Calculated properties

ZnBe2Te3 (Cc) was studied in phonons at Γ and the response to a field (r2SCAN), where its ε_static as supplied to AMSET equals 9.1 and its effective polar phonon energy equals 36 meV.
Within r2SCAN+rVV10, triclinic In5Te (P-1) is found to have a volume of 28 A^3/atom.